With r²SCAN+rVV10, we obtain for the reaction O-H* + Hf(NMe2)4 → O-Hf(NMe2)3* + HNMe2 (Hf(NMe2)4 = tetrakis(dimethylamido)hafnium) at a full inhibitor layer of acetylacetone (enol) (bound by Hacac + OH* → C5H7O2* + H2O; 2.5 per nm²) on disordered RuO2 layer on Ru(0001), with 3.8 OH per nm² (a model of ruthenium's native oxide) (1.57 nm² cell) (remark: its electronic state is in doubt; one patch of a glass that a learned potential made) a Bader charge of the reacting H atom at the transition state of 0.58 e, a Bader charge of the reacting Hf atom at the transition state of 2.51 e and a Bader charge of the reacting N atom at the transition state of -1.20 e.
With r²SCAN+rVV10, we obtain for the reaction N-H* + HfCl4 → N-HfCl3* + HCl at a full inhibitor layer of pinacolborane (bound by HBpin + H* → BC6H12O2* + H2; 1.7 per nm²) on amorphous Si3N4 with 4.3 NH2 and 4.3 NH per nm² (1.16 nm² cell) (remark: an unconfirmed saddle; one patch of a glass that a learned potential made; the slab has a lower form) a Bader charge of the reacting H atom at the transition state of 0.42 e, a Bader charge of the reacting Hf atom at the transition state of 2.47 e and a Bader charge of the reacting Cl atom at the transition state of -0.56 e.
With r²SCAN+rVV10, we obtain for the reaction [C8H17O3P]H* + MoO2Cl2 → [C8H17O3P]MoOCl2(OH)* at a full inhibitor layer of octylphosphonic acid (bound by OctPO3H2 → PC8H18O3* + ½ H2; 5.0 per nm²) on bare TiN(100) surface (1.78 nm² cell) a Bader charge of the reacting H atom at the transition state of 0.64 e and a Bader charge of the reacting Mo atom at the transition state of 2.29 e.
With r²SCAN+rVV10, we obtain for the reaction O-H* + Cu(dmap)2 → O-Cu(dmap)* + Hdmap (Cu(dmap)2 = bis(1-dimethylamino-2-propoxo)copper) at a full inhibitor layer of (dimethylamino)trimethylsilane (bound by SiMe3(NMe2) + H* → SiC3H9* + C2H7N; 0.7 per nm²) on model SiOCH: methylated a-SiO2, 2.8 Si-CH3 nm⁻², 1.4 OH nm⁻² (1.45 nm² cell) (remark: one patch of a glass that a learned potential made; the slab may have a lower form) a Bader charge of the reacting H atom at the transition state of 0.64 e and a Bader charge of the reacting Cu atom at the transition state of 1.09 e.
Calculations on the reaction [C6H4FN]H* + Hf(NMe2)4 → [C6H4FN]Hf(NMe2)3* + HNMe2 (Hf(NMe2)4 = tetrakis(dimethylamido)hafnium) at a full inhibitor layer of FC6H4NH2 (bound by FC6H4NH2 + OH* → C6H5NF* + H2O; 3.3 per nm²), less one molecule per cell, on amorphous HfO2 surface with an OH density of 6.7 nm⁻² (1.19 nm² cell) with r²SCAN+rVV10 (remark: one patch of a glass that a learned potential made) yield a Bader charge of the reacting H atom at the transition state of 0.45 e and a Bader charge of the reacting Hf atom at the transition state of 2.44 e.
Calculations on the reaction C2H5* → C2H4 + H* at a full inhibitor layer of iodoethane (bound by EtI → C2H5* + I*; 2.6 per nm²) on bare Mo(110) (1.54 nm² cell) with r²SCAN+rVV10 yield a Bader charge of the reacting H atom at the transition state of -0.22 e.